Simulation summary

According to harmonic transition-state theory on rev-vdW-DF2, the reaction Ta(N(CH3)2)4N* → Ta(N(CH3)2)3N* + N(CH3)2* on N-terminated ε-TaN(10-11) (remark: this method missed its lab check on barriers; no saddle, as the path falls straight to the products) has a log10 of the forward rate constant in s⁻¹ (200 °C) of 13.0, a log10 of the forward rate constant in s⁻¹ (300 °C) of 13.1, a log10 of the forward rate constant in s⁻¹ (400 °C) of 13.1 and a log10 of the backward rate constant in s⁻¹ (300 °C, per site at unit coverages) of -5.5.

According to harmonic transition-state theory on r²SCAN+rVV10//rev-vdW-DF2, the reaction Mo((CH3)3CN)(N(CH3)2)* → Mo(N(CH3)2)* + (CH3)3CN* on Si-terminated hexagonal MoSi2(10-11) (remark: the same calculation in rev-vdW-DF2 missed its lab check on barriers; the saddle has no imaginary mode on a rigid slab) has a log10 of the forward rate constant in s⁻¹ (200 °C) of 10.3, a log10 of the forward rate constant in s⁻¹ (300 °C) of 11.0, a log10 of the forward rate constant in s⁻¹ (400 °C) of 11.5 and a log10 of the backward rate constant in s⁻¹ (300 °C, per site at unit coverages) of 7.1.

According to harmonic transition-state theory on RPBE//rev-vdW-DF2, adsorbed HF + adsorbed O → adsorbed OH + adsorbed F over Ir(111) has a log10 of the forward rate constant in s⁻¹ (200 °C, per site at unit coverages) of 7.2, a log10 of the forward rate constant in s⁻¹ (300 °C, per site at unit coverages) of 7.7 and a log10 of the forward rate constant in s⁻¹ (400 °C, per site at unit coverages) of 8.1.

At the harmonic transition-state theory on r²SCAN+rVV10//rev-vdW-DF2 level, the CoI* → Co* + I* step on the (100) surface of CoSi with mixed Co/Si termination (remark: the same calculation in rev-vdW-DF2 missed its lab check on barriers; the energy of spin polarization is rev-vdW-DF2's; the slab's lower magnetic state isn't used) shows a log10 of the forward rate constant in s⁻¹ (200 °C) of 2.3, a log10 of the forward rate constant in s⁻¹ (300 °C) of 4.0, a log10 of the forward rate constant in s⁻¹ (400 °C) of 5.3 and a log10 of the backward rate constant in s⁻¹ (300 °C, per site at unit coverages) of 11.5.

According to harmonic transition-state theory on rev-vdW-DF2, breakdown of CH3C(C)C(CC)CHCHCC already adsorbed on ruthenium (0001) into CH3C(C)C(C)CHCHCC* and adsorbed C (remark: this method missed its lab check on barriers) has a log10 of the forward rate constant in s⁻¹ (200 °C) of 2.1, a log10 of the forward rate constant in s⁻¹ (300 °C) of 4.1, a log10 of the forward rate constant in s⁻¹ (400 °C) of 5.5 and a log10 of the backward rate constant in s⁻¹ (300 °C, per site at unit coverages) of -0.6.

According to harmonic transition-state theory on rev-vdW-DF2, the surface reaction CH3CH(CH3)NCHCHN_ads → CH3CH(CH3)NCHCH_ads + N_ads on NiSi(111), Ni/Si termination (remark: this method missed its lab check on barriers) has a log10 of the forward rate constant in s⁻¹ (200 °C) of 1.7, a log10 of the forward rate constant in s⁻¹ (300 °C) of 3.6, a log10 of the forward rate constant in s⁻¹ (400 °C) of 5.0 and a log10 of the backward rate constant in s⁻¹ (300 °C, per site at unit coverages) of -2.4.

According to harmonic transition-state theory on rev-vdW-DF2, the surface reaction CH3N* → CH3* + N* on the Si-terminated MnP-type RhSi(011) surface (axes b < a < c) (remark: this method missed its lab check on barriers) has a log10 of the forward rate constant in s⁻¹ (200 °C) of -9.0, a log10 of the forward rate constant in s⁻¹ (300 °C) of -5.2, a log10 of the forward rate constant in s⁻¹ (400 °C) of -2.5 and a log10 of the backward rate constant in s⁻¹ (300 °C, per site at unit coverages) of -6.5.

According to harmonic transition-state theory on RPBE//rev-vdW-DF2, *HCN → *CH + *N on t-WSi2(112) (tetragonal phase, Si-terminated) (remark: the surface itself rearranges) has a log10 of the forward rate constant in s⁻¹ (200 °C) of 3.6, a log10 of the forward rate constant in s⁻¹ (300 °C) of 5.3, a log10 of the forward rate constant in s⁻¹ (400 °C) of 6.5, a log10 of the backward rate constant in s⁻¹ (300 °C, per site at unit coverages) of -3.5 and a log10 of the reaction probability per collision from the gas (300 °C) of -5.4.

According to harmonic transition-state theory on optB88-vdW//rev-vdW-DF2, the Si2H6(a) + F(a) → SiH3SiH2(a) + HF(a) step at the silicon-terminated (011) plane of IrSi (indexed with b < a < c) (remark: the same calculation in rev-vdW-DF2 missed its lab check on barriers; the path may rise further; only an estimate, as no saddle converged) has a log10 of the forward rate constant in s⁻¹ (200 °C, per site at unit coverages) of 8.6, a log10 of the forward rate constant in s⁻¹ (300 °C, per site at unit coverages) of 9.2 and a log10 of the forward rate constant in s⁻¹ (400 °C, per site at unit coverages) of 9.6.

According to harmonic transition-state theory on RPBE//rev-vdW-DF2, the reaction Ti(cyclo[CCHCHCHCH])Cl3* → TiCl3* + cyclo[CCHCHCHCH]* on Al-terminated γ-TiAl(110) has a log10 of the forward rate constant in s⁻¹ (200 °C) of 8.1, a log10 of the forward rate constant in s⁻¹ (300 °C) of 9.0 and a log10 of the forward rate constant in s⁻¹ (400 °C) of 9.6.

According to harmonic transition-state theory on r²SCAN+rVV10//rev-vdW-DF2, the surface reaction CHOH_ads → HCO_ads + H_ads on RhAl(110), Al/Rh termination (remark: the same calculation in rev-vdW-DF2 missed its lab check on barriers) has a log10 of the forward rate constant in s⁻¹ (200 °C) of 10.5, a log10 of the forward rate constant in s⁻¹ (300 °C) of 10.9, a log10 of the forward rate constant in s⁻¹ (400 °C) of 11.2 and a log10 of the backward rate constant in s⁻¹ (300 °C, per site at unit coverages) of 2.9.

According to harmonic transition-state theory on RPBE//rev-vdW-DF2, the reaction Cu(Cp)* → Cu(cyclo[CCHCHCHCH])* + H* on Al-terminated θ-CuAl2(001) has a log10 of the forward rate constant in s⁻¹ (200 °C) of -5.5, a log10 of the forward rate constant in s⁻¹ (300 °C) of -2.4, a log10 of the forward rate constant in s⁻¹ (400 °C) of -0.2 and a log10 of the backward rate constant in s⁻¹ (300 °C, per site at unit coverages) of 1.3.

According to harmonic transition-state theory on rev-vdW-DF2, the reaction Rh(hfac)* → Rh* + hfac* on Rh(211) (hfac: hexafluoroacetylacetonate) (remark: this method missed its lab check on barriers; the barrier may be too low, as DFT didn't follow the whole path; the saddle is mainly another motion than the bond's breaking) has a log10 of the forward rate constant in s⁻¹ (200 °C) of 5.5, a log10 of the forward rate constant in s⁻¹ (300 °C) of 6.9, a log10 of the forward rate constant in s⁻¹ (400 °C) of 7.8 and a log10 of the backward rate constant in s⁻¹ (300 °C, per site at unit coverages) of 7.1.

At the harmonic transition-state theory on optB88-vdW//rev-vdW-DF2 level, the formation of CH3CC* and an adsorbed hydrogen atom from CH3CCH* on silicon-terminated C49-type TiSi2(021) (Miller indices for a < c < b) (remark: the same calculation in rev-vdW-DF2 missed its lab check on barriers) shows a log10 of the forward rate constant in s⁻¹ (200 °C) of 9.1, a log10 of the forward rate constant in s⁻¹ (300 °C) of 9.9, a log10 of the forward rate constant in s⁻¹ (400 °C) of 10.4, a log10 of the backward rate constant in s⁻¹ (300 °C, per site at unit coverages) of 8.8 and a log10 of the reaction probability per collision from the gas (300 °C) of 0.0.

At the harmonic transition-state theory on r²SCAN+rVV10//rev-vdW-DF2 level, the reaction Mo((CH3)3CNH)N* → Mo((CH3)3CN)N* + H* on Mo/N-terminated β-Mo2N(001) (remark: the same calculation in rev-vdW-DF2 missed its lab check on barriers) shows a log10 of the forward rate constant in s⁻¹ (200 °C) of 2.9, a log10 of the forward rate constant in s⁻¹ (300 °C) of 4.7 and a log10 of the forward rate constant in s⁻¹ (400 °C) of 5.9.

At the harmonic transition-state theory on rev-vdW-DF2 level, Ti(NH3)Br2* → Ti(HBr)(NH2)Br* on N/Ti-terminated TiN(100) (remark: this method missed its lab check on barriers) shows a log10 of the forward rate constant in s⁻¹ (200 °C) of -3.0, a log10 of the forward rate constant in s⁻¹ (300 °C) of -0.2, a log10 of the forward rate constant in s⁻¹ (400 °C) of 1.8 and a log10 of the backward rate constant in s⁻¹ (300 °C) of 10.7.